Simulation summary

Calculations on N substituting for C in RbC2O2 [P-1] (1 in 12) with PBEsol (remark: doubtful: the cell isn't fully relaxed) yield a cell spin magnetic moment of 1 μB and a largest local magnetic moment (spin contribution) of 0.227 μB. Calculations on a neutral Va(Mg) center (next to 1 S and 3 Te) in trigonal MgZn3S2Te2 [P3m1] (periodic cell with 48 atoms) with r2SCAN+D4 (remark: doubtful) yield a cell spin magnetic moment of 0.209 μB and a largest local magnetic moment (spin contribution) of 0.041 μB. Calculations on a Pd(Cu) center in 3R-CuAlO2 (1 in every 16 substituted) with PBEsol+SOC yield a cell spin magnetic moment of 0.989 μB, a largest local magnetic moment (spin contribution) of 0.340 μB and a maximum absolute m_orb over all atomic sites of 0.008 μB. Calculations on a Ge(Sb) center in tetragonal In4P2AsSb [P-4m2] (1 in every 4 substituted) with PBEsol+D3(BJ) (remark: doubtful) yield a cell spin magnetic moment of 0.250 μB and a largest local magnetic moment (spin contribution) of 0.084 μB. With LDA, we obtain for substitutional vanadium on the gallium site in beta-GaN (1 in every 16 substituted) a cell spin magnetic moment of 1.926 μB and a largest local magnetic moment (spin contribution) of 1.630 μB. With LDA, we obtain for a neutral Va(K) center in trigonal K2SiH6 [P-3m1] (periodic cell with 54 atoms) (remark: doubtful) a cell spin magnetic moment of 0.333 μB and a largest local magnetic moment (spin contribution) of 0.012 μB. With PBEsol, we obtain for a neutral Va(Pd) center in trigonal manganese palladium oxide MnPd2O6 [P-31m] (periodic cell with 27 atoms) a cell spin magnetic moment of 5 μB and a largest local magnetic moment (spin contribution) of 2.205 μB. Calculations on an Au(Ge) center in hexagonal GeI2 [P6_3mc] (1 in every 8 substituted) with LDA (remark: doubtful) yield a cell spin magnetic moment of 0.007 μB and a largest local magnetic moment (spin contribution) of 0.002 μB. Calculations on a neutral Va(Cl) center (site 2 of 2) in tetragonal Cs2IrFCl5 [I4mm] (periodic cell with 36 atoms) with r²SCAN yield a cell spin magnetic moment of 3 μB and a largest local magnetic moment (spin contribution) of 0.487 μB. Calculations on a neutral Va(Te) center in a sheet of chromium palladium telluride Cr2PdTe6 (periodic cell with 36 atoms) with r²SCAN (remark: doubtful: the moment doesn't fit the electron count, so bands are partly filled on this k-mesh) yield a cell spin magnetic moment of 21.33 μB and a largest local magnetic moment (spin contribution) of 3.219 μB. With r²SCAN, we obtain for a Rh(Ag) center in chalcopyrite AgInTe2 (1 in every 10 substituted) a cell spin magnetic moment of 2 μB and a largest local magnetic moment (spin contribution) of 1.117 μB. Calculations on a neutral Va(K) center in β1-K2ThF6 (periodic cell with 27 atoms) with PBEsol yield a cell spin magnetic moment of 1 μB and a largest local magnetic moment (spin contribution) of 0.122 μB. With LDA, we obtain for a C(N) center (next to 3 Zr) in rhombohedral Zr3Si3N8 [R3] (1 in every 16 substituted) a cell spin magnetic moment of 0.999 μB and a largest local magnetic moment (spin contribution) of 0.188 μB. Calculations on a P(Se) center (6-fold site) in a sheet of Bi2Se2Te (1 in every 14 substituted) with r²SCAN (remark: doubtful: the moment doesn't fit the electron count, so bands are partly filled on this k-mesh) yield a cell spin magnetic moment of 0.500 μB and a largest local magnetic moment (spin contribution) of 0.126 μB. Calculations on N substituting for O (site 1 of 2) in MgBi2O6 [P42/mnm] (1 in 24) with r2SCAN+D3(BJ)-ATM yield a cell spin magnetic moment of 1 μB and a largest local magnetic moment (spin contribution) of 0.856 μB. Calculations on a neutral Rb(Fr) center in cubic francium rubidium manganese fluoride FrRbMnF6 [F-43m] (periodic cell with 36 atoms) with HLE17 yield a cell spin magnetic moment of 11.97 μB and a largest local magnetic moment (spin contribution) of 2.944 μB.